Crystal  Symmetry  Case  Functional  Remark  Density of states within about 0.2 eV of the Fermi level [states/eV per atom]
PtAu3In2  C2/m  (100) surface, 19.0 Å film  r2SCAN  -  0.296
Au-Sn compound Au2Sn  No. 139  (1 1 0) face, t_film = 13.1 Å  r2SCAN  doubtful  0.366